First-principles data

* 2H-tungsten diselenide, phosphorus on the tungsten site: G0W0@r²SCAN + r²SCAN+rVV10 relaxation energies (remark: a less sure level; not converged with the cell's size; not checked against measurements) (0/1-) acceptor level above the valence band 0.56 eV